formula; space group; method; result
Au4GaSnSb2; I4/mmm, no. 139; r2SCAN; "lightness (L*) 91; CIE 1976 a* coordinate -1; CIELAB yellow-blue coordinate b* -3; CIELAB chroma C* 3"
BaYMn2S5; P4/mmm; r2SCAN; "plasma energy 2.55 eV; rms band velocity at the Fermi level 7.82 ×10⁵ m/s; λ × ρ0 60.2 ×10⁻¹⁶ Ω m²; ħω_p,min 0.13 eV; ωp,max 3.12 eV; best-axis ρλ 40.2 ×10⁻¹⁶ Ω m²"